Simulation summary

Y$_6$ScAl$_2$ (C2/m)
functional: r²SCAN
product of resistivity and electron mean free path along the least favourable axis: 77.3 ×10⁻¹⁶ Ω m²